Simulation summary

## amorphous indium gallium zinc oxide with an atomic ratio of In:Ga:Zn = 1:3:6, O atom (of those within 4 Å) whose 1s level changes most at an O vacancy (charge 0)
r2SCAN with a full core hole results
remark: such values missed their lab check; a learned potential made the glass; some sites may ionize in a larger cell; some sites include a lasting rearrangement of the glass
mean shift of the O K-edge absorption onset relative to the same atom in the defect-free structure (33 sites): -0.29 eV
O K-edge absorption onset shift relative to the same atom without the defect, minimum over 33 sites: -0.85 eV
shift of the O K-edge absorption threshold with respect to the same atom in the absence of the defect, maximum across 33 sites: 0.29 eV
1σ spread in the O K-edge onset shift across 33 sites: 0.27 eV
mean shift of the O K-edge absorption onset for the 3 sites coordinated by 1 Ga and 2 Zn, relative to the same atom in the defect-free structure: -0.27 eV

## amorphous HfO2 with 6.7 F/nm², ligand transfer F* + Sn(acac)2 → acac* + SnF(acac), which hands acac to a top Hf atom (originally bonded to 5 F and 1 O), surface area of 1.19 nm² per cell
ωB97M-V//r2SCAN+rVV10 results
remark: r2SCAN+rVV10 missed its lab check on barriers; a higher saddle may lie on the way; a lower path may exist; a more strongly bound state lies off this path; one patch of a glass that a learned potential made; the saddle may be that of another motion; the surface is metastable, as it has a lower form
overall barrier including desorption (largest rise from any state to a later one): 1.07 eV

## the reaction CH3OH* → CH3O* + H* on Ru(0001) precovered with 11.8 O per nm², 1.02 nm² cell
r2SCAN+rVV10//rev-vdW-DF2 results
remark: not checked against measurements
reaction energy for separately adsorbed reactants and products: 0.35 eV

## amorphous indium gallium zinc oxide with an atomic ratio of In:Ga:Zn = 2:3:1, O atom (bonded to 1 In and 2 Ga; 2.55 Å from the defect) at an O vacancy with one H 5.5 Å away (charge +1; as H on metal; the missing O was bonded to 1 In and 2 Ga; the metals nearest to the vacant site are Ga at 1.8 Å, Ga at 2.1 Å, In at 2.3 Å, Ga at 2.8 Å and Ga at 3.3 Å)
HSE06 on r2SCAN geometries results
remark: such values missed their lab check; a learned potential made the glass
C_Q(¹⁷O): -3.99 MHz